First-principles data

Q: What does transition-state theory on rev-vdW-DF2//r²SCAN+rVV10 give for the reaction Ru(EtCp)2 → Ru(EtCp)* + EtCp* (Ru(EtCp)2 = bis(ethylcyclopentadienyl)ruthenium) at a full inhibitor layer of aniline (bound by aniline → C6H6N* + ½ H2; 2.7 per nm²) on clean (110) facet of W (A = 1.48 nm², P = 10 Pa) (remark: not checked against measurements; a structure isn't fully relaxed; from a constrained structure, not a true saddle; the final products' energy is unknown; with estimated vibrations)?
A: The common logarithm of the net per-site reaction rate in s⁻¹ at 150 °C, competition from other reactions ignored is -48.7, the common logarithm of the net per-site reaction rate in s⁻¹ at 250 °C, competition from other reactions ignored is -39.8 and the common logarithm of the net per-site reaction rate in s⁻¹ at 350 °C, competition from other reactions ignored is -33.6.

Task: estimate the optB88-vdW//r²SCAN+rVV10 result for the reaction [C5H7O2]* + Ru(chd)(CO)3 → [C5H7O2]Ru(chd)(CO)2* + CO (Ru(chd)(CO)3 = tricarbonyl(1,3-cyclohexadiene)ruthenium) at a full inhibitor layer of acetylacetone (enol) (bound by Hacac → C5H7O2* + ½ H2; 2.7 per nm²) on clean (111) facet of Cu (surface cell area 1.48 nm²) (remark: not checked against measurements; a structure isn't fully relaxed; from a constrained structure, not a true saddle).
Answer: transition-state energy relative to the separated reactants 1.60 eV and ETS − EIS, with the adsorbed state as initial state (IS) 2.09 eV

Q: What does transition-state theory on r²SCAN+rVV10 give for the reaction Ru(CO)3(tmm·H)* + H2 → RuH(CO)3(tmm·H)* + H* (with that H on an atom that held the fragment) on amorphous MoO3 with 4.1 OH per nm² (a model of molybdenum's native oxide), carrying the product of O-H* + Ru(tmm)(CO)3 → O-Ru(CO)3(tmm·H)* (A = 1.46 nm², P = 10 Pa) (remark: not checked against measurements; a lower path may exist; one patch of a glass that a learned potential made; the path was followed in a higher electronic state; with estimated vibrations)?
A: The log10 of the prefactor of the reaction from the adsorbed state in s⁻¹ at 250 °C is 10.3 and the log10[k(250 °C)/s⁻¹] for the adsorbed precursor state reacting is -7.7.

Task: estimate the transition-state theory on r²SCAN+rVV10 result for the reaction SiMe3(NHSiMe3) → SiMe3* + NHSiMe3* (with one of the surface's OH pulled off it and onto the Si, so that the unit has no bond to the surface; SiMe3(NHSiMe3) = hexamethyldisilazane) on amorphous HfO2 with 6.7 OH per nm² (1.19 nm² cell, gas at 10 Pa) (remark: this method missed its lab check on sticking probabilities; one patch of a glass that a learned potential made; with estimated vibrations).
Answer: log10 of the prefactor of the reaction from the adsorbed state in s⁻¹ at 250 °C 11.5 and log10[k(250 °C)/s⁻¹] for the adsorbed precursor state reacting -0.5

Task: estimate the optB88-vdW//r²SCAN+rVV10 result for the reaction RuO4 → RuO3* + O* at a full inhibitor layer of 1-hexyne (bound by BuCCH → C6H9* + ½ H2; 5.6 per nm²) on bare TiN(100) (1.78 nm² cell) (remark: not checked against measurements; a surface atom is drawn up, over an unknown barrier; other bonds change too; the inhibitors move aside, over an unknown barrier).
Answer: E(adsorbed products) − E(separated reactants) -5.50 eV

Task: estimate the transition-state theory on HSE06-D3(BJ)//r²SCAN+rVV10 result for bis(acetylacetonato)dicarbonylruthenium adsorbed on amorphous Al2O3 with 7.2 OH per nm² (2.22 nm² cell) (remark: not checked against measurements; one patch of a glass that a learned potential made; the slab has a lower form).
Answer: activation energy of non-dissociative desorption at 250 °C (Arrhenius) 1.48 eV, common logarithm of k_des in s⁻¹ for the molecularly adsorbed species leaving intact at 150 °C 3.4, common logarithm of k_des in s⁻¹ for the molecularly adsorbed species leaving intact at 250 °C 6.8, common logarithm of k_des in s⁻¹ for the molecularly adsorbed species leaving intact at 350 °C 9.1 and common logarithm of k_des in s⁻¹ for the molecularly adsorbed species leaving intact at 450 °C 10.7

Task: estimate the HSE06-D3(BJ)//r²SCAN+rVV10 result for tricarbonyl(trimethylenemethane)ruthenium adsorbed on a full inhibitor layer of phenylphosphonic acid (bound by PhPO3H2 + OH* → PC6H6O3* + H2O; 3.4 per nm²) on amorphous SiO2 with 4.1 OH/nm² (surface cell area 1.45 nm²) (remark: not checked against measurements; one patch of a glass that a learned potential made; the slab has a lower form).
Answer: adsorption energy for molecular (undissociated) adsorption, negative if favourable -0.60 eV

Task: estimate the transition-state theory on r²SCAN+rVV10 result for the reaction Ru(tmm)(CO)3 → C7H5O3Ru* + H* (by C-H scission; Ru(tmm)(CO)3 = tricarbonyl(trimethylenemethane)ruthenium) at a full inhibitor layer of butyltrihydroxysilane (bound by Si(nBu)(OH)3 → SiC4H11O3* + ½ H2; 5.1 per nm²), less one molecule per cell, on clean (0001) facet of Ru (A = 1.57 nm², P = 10 Pa) (remark: not checked against measurements; an unconfirmed saddle; assumes that the H is carried off; the reference layer relaxed to a lower form; with estimated vibrations).
Answer: common logarithm of the net per-site reaction rate in s⁻¹ at 150 °C, competition from other reactions ignored -8.2, common logarithm of the net per-site reaction rate in s⁻¹ at 250 °C, competition from other reactions ignored -6.9 and common logarithm of the net per-site reaction rate in s⁻¹ at 350 °C, competition from other reactions ignored -5.9

Task: estimate the transition-state theory on r²SCAN+rVV10 result for the reaction MoCl5 → MoCl4* + Cl* at a full inhibitor layer of butyltrihydroxysilane (bound by Si(nBu)(OH)3 → SiC4H11O3* + ½ H2; 5.2 per nm²), less one molecule per cell, on clean (110) facet of Mo (A = 1.54 nm², P = 10 Pa) (remark: not checked against measurements; each molecule is taken to wait as the bound ion; from a constrained structure, not a true saddle; the reference layer relaxed to a lower form; the top is only an upper limit; the top may be a constrained point on the way into the layer; with estimated vibrations).
Answer: log10 of the rate constant of the reverse reaction in s⁻¹ at 400 °C 4.3

Task: estimate the r²SCAN+rVV10 result for the reaction RuCpEt(CO)2 → Ru(C5H5)(CO)2* + Et* (RuCpEt(CO)2 = dicarbonyl(cyclopentadienyl)(ethyl)ruthenium) on clean c-TaN(100), distorted (surface cell area 1.54 nm²) (remark: not checked against measurements; a structure isn't fully relaxed; the ideal slab's distortion is peculiar to this cell).
Answer: reaction energy from the separated reactants to the adsorbed products, with the surface annealed -4.21 eV